Calculated properties

| compound | system | theory | remark | log10 of the backward rate constant in s⁻¹ (300 °C, per site at unit coverages) |
|---|---|---|---|---|
| reaction Ru(acac)3* + O* → Ru(acac)2* + CH3C(O)2CHC(CH3)O* on Ru(0001) | acac: acetylacetonate | harmonic transition-state theory on optB88-vdW//rev-vdW-DF2 | the same calculation in rev-vdW-DF2 missed its lab check on barriers; the saddle is only one stage's, and another may be higher; DFT didn't follow the whole path | 1.7 |
| the reaction Mo((CH3)3CN)2(CH3)Cl* → Mo((CH3)3CN)2Cl* + CH3* on Mo(110) | - | harmonic transition-state theory on rev-vdW-DF2 | this method missed its lab check on barriers; further bonds break past the saddle | 8.3 |